DFT results

orthorhombic Mo2AsN in #25; MACE-MPA-0 (machine-learned potential); volume: 13.1 Å^3/atom
In4AlN4As in R3m; DFT (r2SCAN); volume: 16.6 Å^3/atom